Task: estimate the DFT (r2SCAN) result for ErCo3Si2 [Imma].
Answer: shear modulus G 120.7 GPa and Young's modulus 298 GPa

Task: estimate the GW (G0W0@r²SCAN) result for Ra2SrHf3O9 [Fmmm] (start: r²SCAN).
Answer: computed band-gap energy 5.83 eV

Task: estimate the hybrid DFT (HSE06) result for Na2SiP2 [Ibam].
Answer: computed minimum direct band gap 2.02 eV

Task: estimate the hybrid DFT (HSE06) result for TlCuSe [P4/nmm].
Answer: average volume per atom 24.2 Å³ per atom